Ac₂S₇Si₂ (P2₁/c) / r2SCAN meta-GGA / formation energy -1.64 eV/atom
Sc3HfC2 (R-3m) / r2SCAN meta-GGA / shear modulus 64 GPa / Young's modulus 159 GPa
FeO₆Y₃(221) slab (Cmc2₁) / r2SCAN meta-GGA (remark: may be polar) / surface energy 1.17 J/m2
FLiMgO (P4/mmm) / r2SCAN meta-GGA / formation energy -3.01 eV/atom
O₃SbSc (R3̄) / r2SCAN meta-GGA / density 4.18 g/cm³ / energy above competing phases 32 meV/atom / cohesive energy 5.62 eV/atom
C₉Sn₂Ti₁₀ (P3̄m1) / r2SCAN meta-GGA / density 5.54 g/cm³ / energy above competing phases 46 meV/atom / cohesive energy 6.67 eV/atom / states at Fermi level 0.30 per eV per atom
GeLa₁₇ScSi₁₈Zn₁₇ (Pmm2) / DFT-LDA / bulk modulus 88 GPa
Al₉Co₂La(202̄1) slab (P6/mmm) / r2SCAN meta-GGA (remark: perhaps lowered by a distortion) / surface energy 0.83 J/m2
Hf16Ni31CdAl16 (I-43m) / r2SCAN meta-GGA / bulk modulus 170 GPa
Al₈Ga₈LiMg₆O₃₂Sc (P1) / r2SCAN meta-GGA / volume 9.7 Å³/atom
Rb7Pb4O12 (P-1) / r2SCAN meta-GGA / shear modulus 14 GPa / Young's modulus 36 GPa
Be₇Co₄Hf₃Si(311) slab (Fm3̄m) / r2SCAN meta-GGA / surface energy 2.41 J/m2
AgAs₄Sn₂Zn (I4̄) / r2SCAN meta-GGA / volume 26.1 Å³/atom
Ga₁₂O₁₇S (Cm) / r2SCAN meta-GGA / formation energy -1.98 eV/atom
ZnFe7Si4O16 (Cm) / r2SCAN+U / bulk modulus 139 GPa
NbNi₂Te₂ (Pnma) / r2SCAN+rVV10 / barrier to sliding 1.49 meV/Å² / barrier to sliding, at the harder gap if there are two 1.49 meV/Å²